| Compound | Space group | Case | Functional | Result |
|---|---|---|---|---|
| orthorhombic Ba₂Mn₂Sb₃Bi | Immm | +3% biaxial strain in the (001) plane, other dimensions held | PBE | average nearest-neighbor distance 3.130 Å; d_min(Sb–first shell) 2.771 Å; maximum first-shell bond length around antimony 3.295 Å |
| hexagonal intermetallic CaMg₁₄Nb | P6̄m2 | +1.6% biaxial strain in the (0001) plane, other dimensions held | PBEsol | average nearest-neighbor distance 3.077 Å; d_min(Ca–first shell) 3.261 Å; maximum first-shell bond length around calcium 3.262 Å |
| WMoSe4 | - | sheet | PBE | average nearest-neighbor distance 2.543 Å; thickness between the outermost atoms 3.349 Å; lattice parameter a 3.319 Å; lattice parameter b 5.749 Å; mean distance d_avg of the 3 nearest atoms from the Se site 2.544 Å |
| OsRuB4 | Pmm2 | +2% biaxial strain in the (001) plane, other dimensions held | PBEsol | average nearest-neighbor distance 1.966 Å; d_min(Ru–first shell) 2.166 Å; maximum first-shell bond length around ruthenium 2.284 Å |
| PbTe | - | sheet, on the lattice of SnTe | LDA | average nearest-neighbor distance 3.002 Å; thickness between the outermost atoms 3.410 Å; mean distance d_avg of the 5 nearest atoms from the Pb site 3.130 Å |
| zinc lutetium sulfide ZnLu₂S₄ | - | atomically thin sheet | PBE | average nearest-neighbor distance 2.466 Å; thickness between the outermost atoms 9.921 Å; lattice parameter a 3.988 Å; mean distance between the Lu site and its first-shell neighbors 2.642 Å |
| monoclinic magnesium zinc aluminum oxide MgZnAl₄O₈ | Cm | +1.5% biaxial strain in the (001) plane, other dimensions held | r2SCAN | average nearest-neighbor distance 1.908 Å; d_min(Al–first shell) 1.774 Å; maximum first-shell bond length around aluminum 2.035 Å |
| Rb3Cl2I | P-6m2 | on the lattice of K3Cl2I | LDA | average nearest-neighbor distance 3.131 Å; mean distance between the Rb site and its first-shell neighbors 3.228 Å |